Computed values

InGaZnO<sub>4</sub> in the amorphous phase, O atom (bonded to 2 In, 1 Ga and 1 Zn; 2.99 Å from the defect) at interstitial H (charge +1; as a hydroxyl; nearest metals Ga at 2.4 Å, Ga at 2.5 Å, Zn at 2.7 Å, Ga at 3.0 Å and Ga at 3.1 Å)
functional: HSE06 on r2SCAN geometries
remark: such values missed their lab check; a learned potential made the glass
C_Q(¹⁷O): -3.60 MHz